DFT results

We ran r2SCAN meta-GGA on BaEr2MnO5 in Immm and found that its average volume per atom is 14 Å^3/atom. We ran rVV10 on Pd2Ni in I4/mmm, No. 139 (no spin) and found that its average volume per atom is 14 Å^3/atom. We ran r2SCAN+D3(BJ) on XeC2O4F2 in C2/m, No. 12 and found that its average volume per atom is 17 Å^3/atom. When YNi2B2C in I4/mmm, No. 139 is calculated with DFT-LDA, the average volume per atom is 10 Å^3/atom. We ran GGA-PBEsol on Gd3SnC in Pm-3m and found that its average volume per atom is 23 Å^3/atom. We ran HISS on Ca2Rh in I4/mmm, No. 139 and found that its average volume per atom is 27 Å^3/atom. We ran GGA-PBEsol on Cu2CdO4 in I4_1/a, No. 88 and found that its average volume per atom is 11 Å^3/atom. We ran GGA-PBEsol on Ti6RuPd in Pm-3, No. 200 and found that its average volume per atom is 15 Å^3/atom. We ran r2SCAN+D3(BJ) on HfSnSe2Te2 in Pm, No. 6 (-2% biaxial strain in the (001) plane) and found that its average volume per atom is 29 Å^3/atom. When Ti4CrFe3 in P4/mmm is calculated with r2SCAN meta-GGA, the average volume per atom is 13 Å^3/atom. We ran GGA-PBEsol on In3B2SbAs4 in Imm2, No. 44 (-2.4% uniaxial strain along [100]) and found that its average volume per atom is 22 Å^3/atom. We ran OFR2 on LiMoPO in Pmma, No. 51 (+2.4% biaxial strain in the (100) plane) and found that its average volume per atom is 15 Å^3/atom. When RuNi5 in Amm2 (+3.6% biaxial strain in the (010) plane) is calculated with GGA-PBEsol, the average volume per atom is 11 Å^3/atom. When C6HI2N3O6 in C2, No. 5 is calculated with r2SCAN+D3(BJ), the average volume per atom is 15 Å^3/atom. We ran GGA-PBEsol on Hf4Ru3Co in Pmmm, No. 47 and found that its average volume per atom is 16 Å^3/atom. We ran PET-OMat-S (machine-learned potential) on Zr2Pb in I4/mcm, No. 140 and found that its average volume per atom is 24 Å^3/atom.